According to r2SCAN meta-GGA, TiTaW4 (Cmmm) has a calculated E_gap of 0.0 eV.
At the HISS level, Nb₅Ta (F4̄3m, cubic) shows a calculated E_gap of 0.0 eV.
At the SG4 level, a (001) slab of IrBaAs₂ (film thickness ~11 Å, plane indexed on the ordered lattice) shows a calculated E_gap of 0.0 eV.
At the HSE06 hybrid DFT level, Nb₂TiSi₆ (C222, orthorhombic) shows a calculated E_gap of 0.0 eV.
At the HSE06 hybrid DFT level, the AlCuPtMn(110) surface (F4̄3m, cubic) (8.5 Å thick film) shows a calculated E_gap of 0.0 eV.
At the DFT-LDA level, a sheet of CaGe2As2 (R-3m) (1 layer) shows a calculated E_gap of 0.7 eV.
According to HSE03, Tl₂KCsSe₄ (I422, tetragonal) has a calculated E_gap of 1.8 eV.
At the HSE06 hybrid DFT level, the (001) surface of Hf2Ta3 (C2/m) (14.5 Å film) shows a calculated E_gap of 0.0 eV.